HSE06 run on 4H-SiC (P6_3mc, #186), complex of Be at the Si position and vanadium at the Si position, 4H phase, S = 1/2 center at the Si h site and Si k site, net charge -2 e, local symmetry close to Cs finished: total net spin on beryllium atoms = -0.01 electrons, total net spin on carbon atoms = -0.10 electrons, total net spin on silicon atoms = 0.05 electrons, total net spin on vanadium atoms = 1.05 electrons
HSE06 run on cubic C (Fd-3m, #227), complex of a substitutional Be dopant and a substitutional Be dopant (Be_C–Be_C), Q = +1, S = 1/2, point group ~Cs finished: total net spin on beryllium atoms = 0.10 electrons, total net spin on carbon atoms = 0.90 electrons